compound	symmetry	case	functional	remark	result
VSi2	P6222	freestanding 1.48 nm (0001) film, 7-atomic-layer film with current flowing along [11-20] at 300 K	r²SCAN	not checked against measurements; magnetic here, unlike the bulk, perhaps spuriously	ballistic conductance per width (Fermi level shifted by -0.2 eV) 4.78 G₀/nm; ballistic conductance per width (Fermi level shifted by -0.1 eV) 5.44 G₀/nm; ballistic conductance per width (Fermi level shifted by +0.1 eV) 5.22 G₀/nm; ballistic conductance per width (Fermi level shifted by +0.2 eV) 5.97 G₀/nm
Ag	Fm-3m	freestanding 0.71 nm (111) film, thickness: 3 atomic layers, top-side adsorbate: ordered O at 6.9 atoms/nm², temperature: 300 K, transport direction: [1-21]	PBEsol on rescaled r²SCAN geometries	not checked against measurements	ballistic conductance per width (Fermi level shifted by -0.2 eV) 5.06 G₀/nm; ballistic conductance per width (Fermi level shifted by -0.1 eV) 5.48 G₀/nm; ballistic conductance per width (Fermi level shifted by +0.1 eV) 5.61 G₀/nm; ballistic conductance per width (Fermi level shifted by +0.2 eV) 5.74 G₀/nm
Cu	Fm-3m	free-standing 1.07 nm thick (100) film, 6 atomic layers, with 7.8 N atoms/nm² adsorbed in an ordered layer on the top face, 300 K, current along [001]	RPBE on rescaled r²SCAN geometries	not checked against measurements	ballistic conductance per width (Fermi level shifted by -0.2 eV) 9.06 G₀/nm; ballistic conductance per width (Fermi level shifted by -0.1 eV) 8.75 G₀/nm; ballistic conductance per width (Fermi level shifted by +0.1 eV) 9.35 G₀/nm; ballistic conductance per width (Fermi level shifted by +0.2 eV) 9.98 G₀/nm
MoP	P-6m2	freestanding 1.13 nm (11-20) film, thickness: 7 atomic layers, top-side adsorbate: ordered N at 5.6 atoms/nm², temperature: 300 K, transport direction: [0001]	PBEsol on rescaled r²SCAN geometries	not checked against measurements; functionals differ widely on its moments	ballistic conductance per width (Fermi level shifted by -0.2 eV) 6.05 G₀/nm; ballistic conductance per width (Fermi level shifted by -0.1 eV) 7.46 G₀/nm; ballistic conductance per width (Fermi level shifted by +0.1 eV) 6.36 G₀/nm; ballistic conductance per width (Fermi level shifted by +0.2 eV) 5.64 G₀/nm
Ta2N	P-3m1	freestanding 2.94 nm (0001) film, 18-atomic-layer slab, both surfaces Ta-terminated, unrelaxed spacing of 1.26 Å to the subsurface N layer, T = 300 K, transport along [1-100]	PBEsol + non-self-consistent spin-orbit coupling on rescaled r²SCAN geometries	not checked against measurements	ballistic conductance per width (Fermi level shifted by -0.2 eV) 22.1 G₀/nm; ballistic conductance per width (Fermi level shifted by -0.1 eV) 19.8 G₀/nm; ballistic conductance per width (Fermi level shifted by +0.1 eV) 20.4 G₀/nm; ballistic conductance per width (Fermi level shifted by +0.2 eV) 20.9 G₀/nm
CoSi	P213	freestanding 0.62 nm (110) film, 12 atomic layers, Si-terminated on both faces and cut 0.58 Å above the next Co/Si layer, ordered F adlayer of 3.7 atoms/nm² on the top face, 300 K, current along [001]	PBEsol on rescaled r²SCAN geometries	not checked against measurements; functionals differ widely on its moments	ballistic conductance per width (Fermi level shifted by -0.2 eV) 2.01 G₀/nm; ballistic conductance per width (Fermi level shifted by -0.1 eV) 2.27 G₀/nm; ballistic conductance per width (Fermi level shifted by +0.1 eV) 3.09 G₀/nm; ballistic conductance per width (Fermi level shifted by +0.2 eV) 2.66 G₀/nm
OsAl	Pm-3m	freestanding 3.15 nm (100) film, 21 atomic layers, Al-terminated on both sides, T = 300 K, transport along [011]	PBEsol + non-self-consistent spin-orbit coupling on rescaled r²SCAN geometries	not checked against measurements	ballistic conductance per width 41.4 G₀/nm; ballistic conductance per cross-sectional area 1.02 ×10¹⁵ S/m²; ratio to the bulk's ballistic conductance per area 0.816; ratio to the bulk's conductivity (at the same constant relaxation time) 0.782
TiSi	Pnma	freestanding 2.93 nm (100) film, 36-atomic-layer slab, both surfaces Ti-terminated, unrelaxed spacing of 0.86 Å to the subsurface Si layer, T = 300 K, transport along [010]	PBEsol on rescaled r²SCAN geometries	not checked against measurements	ballistic conductance per width 7.79 G₀/nm; ballistic conductance per cross-sectional area 0.207 ×10¹⁵ S/m²; ratio to the bulk's ballistic conductance per area 0.788; ratio to the bulk's conductivity (at the same constant relaxation time) 0.511
NbSi2	P6222	freestanding 0.78 nm (10-11) film, 20 atomic layers, symmetric Si termination, as-cut d_12 = 0.67 Å to the subsurface Si layer, T = 300 K, I ∥ [11-2-3]	r²SCAN	not checked against measurements; partly reconstructed from the ideal cut	ballistic conductance per width (Fermi level shifted by -0.2 eV) 2.02 G₀/nm; ballistic conductance per width (Fermi level shifted by -0.1 eV) 1.33 G₀/nm; ballistic conductance per width (Fermi level shifted by +0.1 eV) 2.10 G₀/nm; ballistic conductance per width (Fermi level shifted by +0.2 eV) 2.57 G₀/nm
Os	P63/mmc	freestanding 1.08 nm (0001) film, thickness: 5 atomic layers, top-side adsorbate: ordered N at 7.7 atoms/nm², temperature: 300 K, transport direction: [1-100]	RPBE on rescaled r²SCAN geometries	not checked against measurements	ballistic conductance per width (Fermi level shifted by -0.2 eV) 15.3 G₀/nm; ballistic conductance per width (Fermi level shifted by -0.1 eV) 16.2 G₀/nm; ballistic conductance per width (Fermi level shifted by +0.1 eV) 16.9 G₀/nm; ballistic conductance per width (Fermi level shifted by +0.2 eV) 16.5 G₀/nm
Au	Fm-3m	free-standing 0.71 nm thick (111) film, 3 atomic layers, with 6.8 N atoms/nm² adsorbed in an ordered layer on the top face, 300 K, current along [1-21]	PBEsol on rescaled r²SCAN geometries	not checked against measurements	ballistic conductance per width (Fermi level shifted by -0.2 eV) 5.62 G₀/nm; ballistic conductance per width (Fermi level shifted by -0.1 eV) 5.78 G₀/nm; ballistic conductance per width (Fermi level shifted by +0.1 eV) 5.28 G₀/nm; ballistic conductance per width (Fermi level shifted by +0.2 eV) 4.04 G₀/nm
CoSi2	Fm-3m	freestanding 1.13 nm (110) film, thickness: 6 atomic layers, top-side adsorbate: ordered Cl at 5 atoms/nm², temperature: 300 K, transport direction: [1-10]	RPBE on rescaled r²SCAN geometries	not checked against measurements	ballistic conductance per width (Fermi level shifted by -0.2 eV) 6.99 G₀/nm; ballistic conductance per width (Fermi level shifted by -0.1 eV) 7.45 G₀/nm; ballistic conductance per width (Fermi level shifted by +0.1 eV) 8.92 G₀/nm; ballistic conductance per width (Fermi level shifted by +0.2 eV) 9.08 G₀/nm
ScAl	Pm-3m	freestanding 4.06 nm (110) film, 17-atomic-layer film with current flowing along [001] at 300 K	RPBE on rescaled r²SCAN geometries	not checked against measurements	ballistic conductance per width (Fermi level shifted by -0.2 eV) 20.0 G₀/nm; ballistic conductance per width (Fermi level shifted by -0.1 eV) 19.3 G₀/nm; ballistic conductance per width (Fermi level shifted by +0.1 eV) 19.5 G₀/nm; ballistic conductance per width (Fermi level shifted by +0.2 eV) 21.5 G₀/nm
NbAs	I41md	freestanding 0.68 nm (112) film, [1-10] transport at 300 K, asymmetrically terminated film of 6 atomic planes, Nb-terminated top side decorated with ordered N adatoms at an areal density of 3.2 nm⁻²	PBEsol + non-self-consistent spin-orbit coupling on rescaled r²SCAN geometries	not checked against measurements; functionals differ widely on its moments	ballistic conductance per width (Fermi level shifted by -0.2 eV) 1.21 G₀/nm; ballistic conductance per width (Fermi level shifted by -0.1 eV) 1.29 G₀/nm; ballistic conductance per width (Fermi level shifted by +0.1 eV) 1.68 G₀/nm; ballistic conductance per width (Fermi level shifted by +0.2 eV) 1.89 G₀/nm
NiSi2	Fm-3m	freestanding 1.24 nm (111) film, conduction along [1-21] at 300 K, slab of 12 atomic layers cleaved to leave Si 0.78 Å above the underlying Ni plane on each face, ordered array of 8 N adatoms per nm² on the upper face	RPBE on rescaled r²SCAN geometries	not checked against measurements	ballistic conductance per width 7.19 G₀/nm; ballistic conductance per cross-sectional area 0.440 ×10¹⁵ S/m²; ratio to the bulk's ballistic conductance per area 0.710; ratio to the bulk's conductivity (at the same constant relaxation time) 0.521; ratio to the clean film's ballistic conductance (along the same crystal direction) 0.771
Pt	Fm-3m	freestanding 1.13 nm (111) film, thickness: 5 atomic layers, top-side adsorbate: ordered F at 7.5 atoms/nm², temperature: 300 K, transport direction: [10-1]	RPBE on rescaled PBEsol geometries	not checked against measurements	ballistic conductance per width (Fermi level shifted by -0.2 eV) 21.8 G₀/nm; ballistic conductance per width (Fermi level shifted by -0.1 eV) 22.1 G₀/nm; ballistic conductance per width (Fermi level shifted by +0.1 eV) 16.6 G₀/nm; ballistic conductance per width (Fermi level shifted by +0.2 eV) 14.2 G₀/nm
PdSi	Pnma	freestanding 1.38 nm (010) film, 8-atomic-layer film with current flowing along [001] at 300 K	RPBE on rescaled r²SCAN geometries	not checked against measurements	ballistic conductance per width 5.31 G₀/nm; ballistic conductance per cross-sectional area 0.294 ×10¹⁵ S/m²; ratio to the bulk's ballistic conductance per area 0.667; ratio to the bulk's conductivity (at the same constant relaxation time) 0.359
CuAl2	I4/mcm	free-standing 0.8 nm thick (100) film, 8 atomic layers, both faces Al-terminated and cut 1.09 Å above the next Al layer, with 3.5 F atoms/nm² adsorbed in an ordered layer on the top face, 300 K, current along [010]	r²SCAN	not checked against measurements	ballistic conductance per width (Fermi level shifted by -0.2 eV) 6.79 G₀/nm
TaC	Fm-3m	freestanding 2.9 nm (100) film, 13-atomic-layer film with current flowing along [011] at 300 K	RPBE on rescaled r²SCAN geometries	not checked against measurements	ballistic conductance per width (Fermi level shifted by -0.2 eV) 34.9 G₀/nm; ballistic conductance per width (Fermi level shifted by -0.1 eV) 36.7 G₀/nm; ballistic conductance per width (Fermi level shifted by +0.1 eV) 40.4 G₀/nm; ballistic conductance per width (Fermi level shifted by +0.2 eV) 41.4 G₀/nm
Cu2Al3	P-3m1	freestanding 1.84 nm (10-10) film, 16 atomic layers, Al-terminated on both sides, T = 300 K, transport along [0001]	PBEsol on rescaled r²SCAN geometries	not checked against measurements	ballistic conductance per width 9.73 G₀/nm; ballistic conductance per cross-sectional area 0.409 ×10¹⁵ S/m²; ratio to the bulk's ballistic conductance per area 0.714; ratio to the bulk's conductivity (at the same constant relaxation time) 0.458
Pt2Si	I4/mmm	freestanding 1.29 nm (001) film, 9 atomic layers, Si-terminated on both sides, T = 300 K, transport along [010]	PBEsol + non-self-consistent spin-orbit coupling on rescaled r²SCAN geometries	not checked against measurements	ballistic conductance per width 6.62 G₀/nm; ballistic conductance per cross-sectional area 0.399 ×10¹⁵ S/m²; ratio to the bulk's ballistic conductance per area 0.830; ratio to the bulk's conductivity (at the same constant relaxation time) 0.486
TaP	I41md	freestanding 1.14 nm (001) film, 8 atomic layers thick, inequivalent surfaces, Ta-terminated top covered by an ordered chlorine overlayer at 9 atoms nm⁻², T = 300 K, current ∥ the less conductive in-plane ⟨100⟩ axis	r²SCAN	not checked against measurements	ballistic conductance per width (Fermi level shifted by -0.2 eV) 4.89 G₀/nm; ballistic conductance per width (Fermi level shifted by -0.1 eV) 4.24 G₀/nm; ballistic conductance per width (Fermi level shifted by +0.1 eV) 2.34 G₀/nm; ballistic conductance per width (Fermi level shifted by +0.2 eV) 1.84 G₀/nm
Al3Ti	I4/mmm	freestanding 1.13 nm (101) film, D0_22, 13-layer slab, both surfaces Al-terminated, cleavage plane 0.87 Å above the next Al plane, T = 300 K, transport along [010]	RPBE on rescaled r²SCAN geometries	not checked against measurements	ballistic conductance per width (Fermi level shifted by -0.2 eV) 7.35 G₀/nm; ballistic conductance per width (Fermi level shifted by -0.1 eV) 7.18 G₀/nm; ballistic conductance per width (Fermi level shifted by +0.1 eV) 5.07 G₀/nm; ballistic conductance per width (Fermi level shifted by +0.2 eV) 4.71 G₀/nm
PtAl	P213	freestanding 0.73 nm (100) film, 6 atomic layers, Al/Pt termination on both surfaces, each cut 0.92 Å above the next Al/Pt layer, ordered F adlayer on the top surface at 4.2 atoms/nm², T = 300 K, transport along the lower-conductance in-plane <100> direction	PBEsol on rescaled r²SCAN geometries	not checked against measurements	ballistic conductance per width (Fermi level shifted by -0.2 eV) 3.23 G₀/nm; ballistic conductance per width (Fermi level shifted by -0.1 eV) 3.12 G₀/nm; ballistic conductance per width (Fermi level shifted by +0.1 eV) 3.79 G₀/nm; ballistic conductance per width (Fermi level shifted by +0.2 eV) 4.60 G₀/nm